* SiGe2C (P-4m2), silicon-site indium, 1-in-8 replacement: DFT (PBEsol) electronic density of states near the Fermi level (within about 0.4 eV) 0.194 states/eV per atom
* LiBiCl2Br2 (Cmmm), two-dimensional crystal, 3-layer-thick film: PBE+D3(BJ) ionization potential 6.8 eV
* Hf2ZrCN2 (Imm2), neutral carbon vacancy defect, supercell of 30 atoms: DFT (r2SCAN) electronic density of states near the Fermi level (within about 0.4 eV) 0.265 states/eV per atom
* FeSnAs (Pmn21): revPBE electronic density of states near the Fermi level (within about 0.2 eV) 0.866 states/eV per atom
* chalcopyrite CdSiAs2: DFT (LDA) bulk elastic modulus 71 GPa
* SrHBr (P4/nmm), (100) surface, 6.3 Å film: DFT (r2SCAN) distance between the top and bottom atomic planes of the slab 4.491 angstrom, shortest interatomic distance 2.385 angstrom
* Rb3TlGa4Se4Te4 (C222): MACE-MPA-0 (machine-learned potential) formation energy per atom -0.7 eV atom⁻¹
* (11-20) Au3AgIn surface (P3m1), 6.9 Å thick film: DFT (PBE) electronic density of states near the Fermi level (within about 0.2 eV) 0.409 states/eV per atom
* (010) In2AlN3 surface (Imm2), 15.2 Å thick film: revTPSS ionization potential 5.0 eV
* Bi2FeAlO6 (R3): DFT (PBEsol) (remark: doubtful) calculated largest energy gap near the Fermi level 0.771 eV, calculated HOMO-LUMO gap 0.771 eV
* NaNbO3, (10-11) film, about 9 Å thick, with Se for the outermost O: r2SCAN+D3(BJ)-ATM ionization potential 6.5 eV
* (100) beta-LiGaO2 surface, 8.1 Å thick film: PW91 ionization potential 5.8 eV
* HfZrO4 (Pc): DFT (PBE) average distance from Zr to its 7 nearest neighbors 2.172 angstrom
* (0001) hcp Ni surface (P63/mmc), 8.0 Å thick film: WC magnetization M 0.6 Bohr magnetons per atom
* HfZrSi2O8 (I-4m2), neutral silicon vacancy defect (site 1 of 2), supercell of 36 atoms: DFT (PBE) (remark: doubtful) largest single-site spin moment (m_max) 0.505 μB
* TiVO4 (P-421m): DFT (PBEsol) bulk elastic modulus 234 GPa